DFT results

Ti2Ni2InSb (space group I-42d); r2SCAN; high-frequency dielectric constant 23.0; ionic permittivity 7.42; refractive index 4.79; Δn 0.011; sub-bandgap reflectance 0.429; αe 21.6 Å³ per formula unit
Cs3Fe2S4 (space group Pnma); r2SCAN+rVV10; r.m.s. amplitude of vibration of sulfur parallel to the a axis at 298 K 0.139 Å; S rms displacement from equilibrium along b, ⟨u_b²⟩^(1/2), at 298 K 0.118 Å; r.m.s. amplitude of thermal vibration of S along the c-axis at T = 298 K 0.125 Å
GdY7O12 (space group I212121); r2SCAN and HSE06; elastic tensor component C11 220 GPa; elastic tensor component C12 112 GPa; elastic tensor component C13 112 GPa; elastic tensor component C22 220 GPa; elastic tensor component C23 112 GPa; elastic tensor component C33 222 GPa
AgBiO3 (silver bismuthate) (space group R-3); r2SCAN; density of states at the Fermi level with spin-orbit coupling 0.16 per eV per atom
KPbScBr6 (space group P-31c); r2SCAN+rVV10 (remark: has imaginary modes); lowest phonon frequency ω_min (imaginary shown as negative) -21 cm⁻¹; maximum phonon wavenumber 268 cm⁻¹; maximum ωLO(Γ) 268 cm⁻¹
Ba3Ti2O7 (space group I4/mmm), holes; HSE06 + spin-orbit coupling; thermoelectric power at 300 K and a carrier density of 1e+18 cm⁻³ 785 μV/K; thermoelectric power at 300 K and a carrier density of 1e+19 cm⁻³ 587 μV/K; thermoelectric power at 300 K and a carrier density of 1e+20 cm⁻³ 390 μV/K; thermoelectric power at 300 K and a carrier density of 1e+21 cm⁻³ 200 μV/K
SbF5 (antimony pentafluoride) (space group C2/c); r2SCAN+rVV10; averaged Sb self-IFC 777 N/m; averaged F self-IFC 175 N/m
Sc2Ni2In (space group P4/mbm); r2SCAN; a-axis resistivity at 300 K 45 μΩ cm; ρc(300 K) 18 μΩ cm